{"formula": "Cu9Al3Si", "sg": "P-43m", "xc": "r2SCAN", "net spin moment [μB per atom]": 0.0}
{"formula": "Po2Te", "sg": "P3112", "xc": "optB86b-vdW", "net spin moment [μB per atom]": 0.0}
{"formula": "LiZr4C4O", "sg": "I4/mmm", "xc": "r2SCAN", "net spin moment [μB per atom]": 0.0}
{"formula": "Lu2FeCo3", "sg": "P4332", "xc": "r2SCAN", "net spin moment [μB per atom]": 1.0}
{"formula": "ScRhTe", "sg": "F-43m", "xc": "HSE06", "net spin moment [μB per atom]": 0.0}
{"formula": "YNb3O6", "sg": "P6322", "xc": "HSE06", "net spin moment [μB per atom]": 0.0}
{"formula": "LiBe2GaO4", "sg": "I-42m", "xc": "r2SCAN", "net spin moment [μB per atom]": 0.0}
{"formula": "Cu5NiGa2S8", "sg": "I-4m2", "xc": "r2SCAN", "net spin moment [μB per atom]": 0.0}
{"formula": "BePo", "sg": "P63mc", "xc": "r2SCAN", "net spin moment [μB per atom]": 0.0}
{"formula": "CaGe", "sg": "Cmcm", "xc": "PBEsol", "net spin moment [μB per atom]": 0.0}
{"formula": "Zr3Mo2Ge3", "sg": "P63/mcm", "xc": "r2SCAN", "net spin moment [μB per atom]": 0.0}
{"formula": "HfMoS2", "sg": "R3m", "xc": "rev-vdW-DF2", "net spin moment [μB per atom]": 0.0}
{"formula": "GaVO4", "sg": "Pc", "xc": "r2SCAN", "net spin moment [μB per atom]": 0.0}
{"formula": "NaGe2As2", "sg": "R-3m", "xc": "r2SCAN+rVV10", "net spin moment [μB per atom]": 0.0}
{"formula": "NiMn5N5", "sg": "P4/nmm", "xc": "r2SCAN", "remark": "the magnetic order is undecided", "net spin moment [μB per atom]": 0.0}
{"formula": "K2CaHgBiAs", "sg": "Pmc21", "xc": "r2SCAN+rVV10", "net spin moment [μB per atom]": 0.0}